Within DFT-PBEsol, a neutral Sr interstitial in Ga6Rh4Sr (P-6m2, No. 187) (supercell of 33 atoms) is found to have a near-Fermi-level density of states (DOS, window half-width ≈ 0.4 eV) of 0.415 states/eV per atom. Ag substituting for Au (site 1 of 4) in Au4In3Sn3 (P3m1) (1 in 12) was studied in DFT-HSE06, where its near-Fermi-level density of states (DOS, window half-width ≈ 0.4 eV) equals 0.324 states/eV per atom.